DFT results

When intermetallic Ta4Nb3 (R-3m) is calculated with r2SCAN, the cell length a is 4.675 Å and the c-axis length is 20.00 Å. When a neutral Mo-on-Cu antisite defect in intermetallic Mo5CuAl2 (P-4m2) (32 atoms per supercell) is calculated with r2SCAN, the DOS near EF (about ±0.4 eV) is 0.562 states/eV per atom.